Computed values

compound; case; functional; remark; result
reaction IrCp(CO)2* → Ir(CO)2* + (Cp)* on Ir(211) precovered with 7.7 O per nm²; cell cross-section 1.82 nm^2; harmonic transition-state theory on RPBE//rev-vdW-DF2; "the barrier may be too high, as the path starts above the reactants' lowest state; no saddle was found on the path; may be too fast, as any rise to the separated fragments isn't counted"; log10 of the reactive sticking probability at 300 °C, assuming no blocking by the layer -15.2
one Cr atom adsorbed on O-covered TiN(111) (1 ML O at the positions of the next N plane); -; rev-vdW-DF2; "the same calculation in r2SCAN+rVV10 missed its lab check on barriers; an idealized termination"; hopping diffusion barrier E_hop along the lowest-barrier direction 0.258 eV
the aqueous equilibrium [Co(C6H5N3)(H2O)5]²⁺ + C6H5N3 ⇌ [Co(C6H5N3)2(H2O)4]²⁺ + H2O; ligand, in any protonation state: benzotriazole; ωB97M-V/C-PCM//B3LYP-D4 with no outer waters; the same calculation in ωB97M-V/SMD missed its lab check; decadic logarithm of the complexation constant at 25 °C 3.5
a single Al adatom on bare β-Si3N4(0001); -; r²SCAN+rVV10; "this method missed its lab check on barriers; the search for paths was incomplete; a saddle lies slightly off the traced path; it lies within the top layers, so is no ordinary adatom; the program warned about an electronic state; the surface is metastable, as it has a lower form"; hopping diffusion barrier E_hop along the lowest-barrier direction 1.623 eV